DFT results

[MACE-MPA-0 (machine-learned potential)] MoNbSi4C6 in P3m1, trigonal: E_f = -0.01 eV per atom